Computed values

Crystal  Symmetry  System  Theory  Remark  Cell magnetic moment (2 atoms) at 8% mean linear strain [μ_B]  Cell magnetic moment (2 atoms) at 10% mean linear strain [μ_B]  Cell magnetic moment (2 atoms) at 12% mean linear strain [μ_B]  Cell magnetic moment (2 atoms) at 14% mean linear strain [μ_B]  Cell magnetic moment (2 atoms) at 16% mean linear strain [μ_B]  Cell magnetic moment (2 atoms) at 18% mean linear strain [μ_B]
Co  P6_3/mmc  under hydrostatic tension  PBEsol  past the first instability in PBEsol  3.48  3.55  3.63  3.69  3.75  3.8